First-principles data

r2SCAN+rVV10 gives a surface Ga atom (bonded to H and 3 N; 0.1 Å above the adsorbate-free surface's top heavy atom) beside reacted GeH4 (split into GeH3 (on N) and H (on Ga)) on GaN(10-10) (clean surface) (coverage 1.01 per nm²) (remark: other products may be lower) a d_Ga-H of 1.56 Å, a length of the shortest gallium–nitrogen bond of 1.96 Å and a longest Ga–N bond length of 2.01 Å.